DFT results

DFT-r2SCAN gives the TiHfC₂(101̄4) surface in R3̄m an adsorption energy of the undissociated NH₃ molecule with the r²SCAN meta-GGA of -0.91 eV.
DFT-r2SCAN gives the HgGd₂(110) surface in I4/mmm an adsorption energy of the undissociated NH₃ molecule with the r²SCAN meta-GGA of -0.87 eV.
DFT-r2SCAN gives the (100) surface of Sc4Sb3 in I-43d an adsorption energy of the undissociated NH₃ molecule with the r²SCAN meta-GGA of -1.35 eV.
DFT-r2SCAN predicts that the cobalt monoboride(210) surface in Pnma has an adsorption energy of the undissociated NH₃ molecule with the r²SCAN meta-GGA of -1.13 eV.
DFT-r2SCAN predicts that the MnMgGe(001) surface in P4/nmm has an adsorption energy of the undissociated NH₃ molecule with the r²SCAN meta-GGA of -1.03 eV.
DFT-r2SCAN gives the TiPrN₂(101) surface in Pmmn an adsorption energy of the undissociated NH₃ molecule with the r²SCAN meta-GGA of -0.93 eV.
DFT-r2SCAN predicts that the ZrHf₃C₄(100) surface in Pm3̄m has an adsorption energy of the undissociated NH₃ molecule with the r²SCAN meta-GGA of -0.87 eV.
DFT-r2SCAN predicts that the AlAg₂Sr₂(111) surface in Fdd2 has an adsorption energy of the undissociated NH₃ molecule with the r²SCAN meta-GGA of -0.77 eV.